Computed values

| Formula | Space group | System | Theory | Remark | Result |
|---|---|---|---|---|---|
| monoclinic ordered ZrS0.2Se1.8 | Cm | - | rev-vdW-DF2 | - | calculated band gap 0.20 eV |
| monoclinic HfVO4(100) surface | C2/m | 18.1 Å thick layer | PBEsol | - | electron affinity 4.24 eV |
| tetragonal Zr4NiP(101) surface | P4/mcc | 8.1 Å thick layer | PBEsol | - | calculated band gap 0.00 eV |
| hexagonal MgLaZn | P-62m | - | PBEsol | without LO-TO splitting | highest zone-center phonon frequency 260 cm-1 |
| orthorhombic Co6Mg3AlSi2 | Immm | - | r2SCAN | - | density 6.149 g/cm³; mean distance to the nearest neighbour 2.439 Å; lattice constant a 4.018 Å; lattice constant b 5.687 Å; lattice constant c 12.04 Å; mean distance from Si to its 8 nearest neighbours 2.440 Å |
| tetragonal UPS(100) surface | P4/nmm | 5.6 Å thick layer | PBEsol | - | density of states within about 0.2 eV of the Fermi level 1.887 states/eV per atom; spin polarisation near the Fermi level 82.45 %; largest spin moment on one atom 1.767 μB |
| trigonal Mg2SiO4 | P-3m1 | Au-on-Si substitution (Au_{Si}), 1-in-6 replacement | AM05 | doubtful: it includes the strain energy of another functional's geometry | substitution energy 10.72 eV |
| tetragonal Ti2IrPtCu2Al2 | P-4m2 | - | r2SCAN | - | lattice constant a 4.303 Å; lattice constant c 6.091 Å |
| monoclinic Hf5Pd | P2/m | - | LDA | - | density of states within about 0.4 eV of the Fermi level 1.213 states/eV per atom |
| tetragonal Ba2MgAu4Ge3 | P-4m2 | neutral Au antisite on the Ge site (Au_{Ge}) (4-fold site), 30-atom supercell, referenced to the pure elements | r2SCAN | - | formation energy 0.24 eV |
| tetragonal SrCa2Ga | P4/mmm | - | PET-OMat-S (machine-learned potential) | - | elastic constant C44 14.80 GPa; Poisson's ratio (Hill average) 0.245; longitudinal speed of sound in a polycrystal 3.798 km/s; transverse speed of sound in a polycrystal 2.208 km/s; elastic Debye temperature 221.2 K |
| rhombohedral Ta2Mo3 | R-3m | neutral Ta antisite on the Mo site (Ta_{Mo}) (next to 4 Mo and 4 Ta), calculated in a cell of 35 atoms | r2SCAN+SOC | - | density of states within about 0.4 eV of the Fermi level 0.503 states/eV per atom |
| trigonal ordered TiTa0.5Nb0.5C | P3m1 | - | LDA+SOC | - | density of states within about 0.4 eV of the Fermi level 0.753 states/eV per atom |
| V2Ti2O7 | C2/m | Al substituting for Ti, 1 in 6 | r2SCAN0 | - | calculated widest gap near the Fermi level 1.917 eV; net spin moment of the cell 11 μB; largest spin moment on one atom 1.655 μB |
| tetragonal TiRhCo2 | P4/mmm | Au-on-Rh substitution (Au_{Rh}), 1-in-8 replacement | r2SCAN | - | lattice constant a 3.654 Å; lattice constant c 3.654 Å; mean distance from the doped site to its 12 nearest neighbours 2.616 Å; change in volume per atom 0.795 % |
| CoAu5Sn2 | Pm | - | HSE06 | - | net magnetic moment 0.23 μB/atom |
| orthorhombic ordered CaPb2Te1.5Se1.5 | Pmmm | - | r2SCAN | - | formation energy -1.05 eV/atom |
| cubic TiWMoAl | F-43m | - | LDA | - | density of states within about 0.2 eV of the Fermi level 1.132 states/eV per atom; mean Fermi velocity 2.469 10⁵ m/s |
| trigonal MnSeF | P3m1 | two-dimensional crystal, 4-layer stack | LDA+U | doubtful | work function 5.98 eV |
| monoclinic Zn2WO4 | C2/c | - | PBEsol | - | volume 13.3 Å³/atom |
| tetragonal MoCoGa | I4mm | neutral Mo antisite on the Ga site (Mo_{Ga}), 27-atom supercell, referenced to the pure elements | optPBE-vdW | doubtful: it includes the strain energy of another functional's geometry | formation energy 1.21 eV |
| tetragonal SrRhZn(100) surface | P4/nmm | 11.2 Å thick layer | AM05 | - | calculated band gap 0.00 eV |
| Au6Sn2Bi | C2/c | (001) surface, 14.0 Å film | r2SCAN | - | work function 4.30 eV |
| rhombohedral ordered Ga0.375Al0.625As0.5Sb0.5 | R3m | Bi-on-Sb substitution (Bi_{Sb}) (site 4 of 4), 1-in-12 replacement | r2SCAN+rVV10 | doubtful: it includes the strain energy of another functional's geometry | substitution energy 0.67 eV |
| wurtzite-derived BeSiN2(100) surface | - | 10.0 Å thick layer | PBEsol | - | calculated band gap 2.38 eV |
| RhCo | P3m1 | Ag substituting for Rh (site 5 of 7), 14.3% Ag | r2SCAN | - | density of states within about 0.4 eV of the Fermi level 1.011 states/eV per atom; spin polarisation near the Fermi level -32.38 %; net spin moment of the cell 15.79 μB; largest spin moment on one atom 2.160 μB |
| tetragonal La4PdNi(101) surface | P4/mcc | 9.5 Å thick layer | r2SCAN | doubtful: it includes the strain energy of another functional's geometry | surface energy 0.78 J/m2 |
| 6R-TaS2 | R3m | Se-on-Ta substitution (Se_{Ta}) (site 2 of 2), 1-in-8 replacement | vdW-DF-cx | doubtful: it includes the strain energy of another functional's geometry | substitution energy 5.02 eV |
| hexagonal Fe2Si(10-10) surface | P-62m | 16.7 Å thick layer | PBEsol | - | work function 4.88 eV |
| V5Mo3 | P4/mmm | - | r2SCAN+D3(BJ) | - | density of states within about 0.4 eV of the Fermi level 1.054 states/eV per atom |
| MgZr3Pd12 | P4/mmm | - | r2SCAN | - | lattice constant a 3.990 Å; lattice constant c 15.90 Å |
| hexagonal ScAs | P63/mmc | neutral As self-interstitial (As_{i}), calculated in a cell of 32 atoms | rSCAN | - | density of states within about 0.4 eV of the Fermi level 0.212 states/eV per atom |